Ga single atom + V_Te(top) + V_Te(bottom), same column, in free-standing 1H-MoTe₂ monolayer; RPBE on r2SCAN+rVV10 geometries (remark: not checked against measurements; leaving the opening costs more; at its deepest site the atom has taken the place of one Mo, which it pushed off); energy barrier for passing through the monolayer from its lowest-energy site 0.71 eV
individual Cd atom on a free-standing 1H-MoTe₂ membrane with a single-atom Mo vacancy; HSE06+rVV10 on r2SCAN+rVV10 geometries (remark: not checked against measurements; assumes that the spin changes freely); energy barrier for passing through the monolayer from its lowest-energy site 1.83 eV
single Ag atom on a pristine 2D InSe sheet, one monolayer thick and freestanding; RPBE on r2SCAN+rVV10 geometries (remark: not checked against measurements); energy barrier for passing through the monolayer from its lowest-energy site 0.82 eV
one tin atom on an unsupported 1T-phase TiS₂ monolayer with one sulfur vacancy on the upper side; r2SCAN+rVV10 (remark: not checked against measurements); energy barrier for passing through the monolayer from its lowest-energy site 3.32 eV
one niobium atom on an unsupported 1T-phase SnS₂ monolayer with one sulfur vacancy on the upper side; rev-vdW-DF2 on r2SCAN+rVV10 geometries (remark: not checked against measurements; may not be converged); energy barrier for passing through the monolayer from its lowest-energy site 2.90 eV
Hf adatom on a free-standing 1T-HfS₂ monolayer with a nearest-neighbour S divacancy across the layer, one vacancy in the top and one in the bottom face; rev-vdW-DF2 on r2SCAN+rVV10 geometries (remark: not checked against measurements; assumes that the spin changes freely; a site away from the opening is lower); energy barrier for passing through the monolayer from its lowest-energy site 1.79 eV
one Sn atom on free-standing monolayer 1T-PtSe2 with two Se vacancies, one in each face and as close as they can be; RPBE on r2SCAN+rVV10 geometries (remark: not checked against measurements; leaving the opening costs more); energy barrier for passing through the monolayer from its lowest-energy site 1.15 eV
GaSe monolayer, free-standing, with one top-side Se point vacancy and one V atom; RPBE on r2SCAN+rVV10 geometries (remark: not checked against measurements; assumes that the spin changes freely; leaving the opening costs more); energy barrier for passing through the monolayer from its lowest-energy site 2.55 eV